| formula | system | method | energy gap between the two lowest electronic configurations found at 0.35 Å [eV] | energy gap between the two lowest electronic configurations found at 0.45 Å [eV] | energy gap between the two lowest electronic configurations found at 0.5 Å [eV] | energy gap between the two lowest electronic configurations found at 0.6 Å [eV] | energy gap between the two lowest electronic configurations found at 2.8 Å [eV] | energy gap between the two lowest electronic configurations found at 3 Å [eV] |
|---|---|---|---|---|---|---|---|---|
| argon–indium neutral-atom pair in isolation | lowest of the calculated electronic states | scalar-relativistic r²SCAN | 0.42 | 0.29 | 0.78 | 0.48 | 0.78 | 0.55 |